Simulation summary

Formula & Space group & Theory & Result \\
\hline
PuCu4Ga & Cmmm & r2SCAN meta-GGA & maximum on-site magnetic moment 4.89 Bohr magnetons; net magnetization 0.70 T; unsigned degree of spin polarisation at EF 23 %; min(E_non-FM) − EFM 5 meV per magnetic atom \\
Li3BiTe3 & R-3 & r²SCAN+rVV10 & calculated band gap 2.2 eV \\
VFe6Ge & P4/mmm & r2SCAN meta-GGA & maximum on-site magnetic moment 2.86 Bohr magnetons; net magnetization 0.00 T; unsigned degree of spin polarisation at EF 0.00 % \\
Ba15HfZr4Ti12O48 & P1 & r2SCAN meta-GGA & total magnetic moment per atom 0.0 μ_B/atom \\